{"formula": "quartz (SiO2)", "sg": "P3221, No. 154", "case": "Zr(Si)-Zr(Si) associate, in its lowest form at each charge", "xc": "r²SCAN", "remark": "the pair may not be bound; depends on the cell's size; not checked against measurements", "pressure coefficient of the transition level's height above the valence band (+1/0) [meV/GPa]": 129, "pressure coefficient of the transition level's depth below the conduction band (+1/0) [meV/GPa]": -36}